First-principles data

- KRu2O6 (space group P-31m): DFT-r2SCAN Ru–O nearest-neighbor distance 1.92 angstrom, K–O nearest-neighbor distance 2.75 angstrom
- Ra3Gd2MoO9 (space group P-3m1): DFT-r2SCAN mn* parallel to the (001) plane 1.1 m₀, electron mass parallel to the c-axis 1.8 m₀